Computed values

## tetragonal AlCuSrSi2 in I-4m2
LDA+SOC results
calculated energy gap: 0.00 eV

## ScZr2MgN in P4/mmm, +2.4% biaxial strain in the (001) plane, other dimensions held
HSE results
remark: without LO-TO splitting
highest phonon wavenumber at q = 0 (without LO–TO splitting): 509 1/cm

## cubic Fe2SrBaO6 in Fm-3m
PET-OMat-S (machine-learned potential) results
shear sound speed (polycrystalline): 3.744 km s⁻¹
θ_D^el: 531.7 K

## ZnHgSe2 in P-4m2
BEEF-vdW results
mixing enthalpy with respect to F-43m ZnSe and F-43m HgSe: 18.57 meV/atom

## tetragonal OsBeSi in I4mm
LAK results
directionally averaged hole effective mass (harmonic mean): 0.300 m0

## rhombohedral VB2 in R-3m, +1.6% [0001] uniaxial strain
WC results
calculated energy gap: 0.00 eV
expt.: unstrained VB2 (P6/mmm): band gap = 0 eV (a metal, no gap)

## tetragonal ZnCs2Cl4 in I4/mmm
HSE results
E_f: -1.77 eV/atom
expt.: ZnCs2Cl4 (Pnma): formation enthalpy = -1340.5 kJ/mol (298.2 K, solution calorimetry)

## Zr2Mo3Ir in R-3m, +4.5% shear strain between [11-20] and [1-100]
PET-MAD-S 1.6 (machine-learned potential) results
wavenumber of the lowest-lying optical phonon at the Brillouin zone centre (negative if imaginary): 86.65 1/cm